Calculated properties

Q: What does HSE06 give for Mg2CdZnS4 [Cm]?
A: The calculated minimum direct energy gap is 3.291 eV.

Q: What does HISS give for the (010) surface of Ag5Al [Cmmm] (12.1 Å film) (remark: doubtful: it includes the strain energy of another functional's geometry)?
A: The E_surf is 0.93 J m-2.